the reaction Mo(PhEt)2* → Mo(cyclo[C(CHCH3)CHCHCHCHCH])(PhEt)* + H* on Mo(110) precovered with 4.6 NH per nm² (1.75 nm² cell, PhEt: ethylbenzene) was studied in optB88-vdW//rev-vdW-DF2 (remark: the same calculation in rev-vdW-DF2 missed its lab check on clean surfaces' barriers), where its Ea from the adsorbed reactant equals 0.25 eV and its transition-state destabilisation relative to the clean surface, both energies referenced to the gas (positive = less stable) equals 0.80 eV.
the reaction CHCHC* → CHC* + CH* on Rh(211) was studied in r²SCAN+rVV10//rev-vdW-DF2 (remark: the same calculation in rev-vdW-DF2 missed its lab check; the slab's lower magnetic state isn't used), where its Ea from the adsorbed reactant equals 1.26 eV.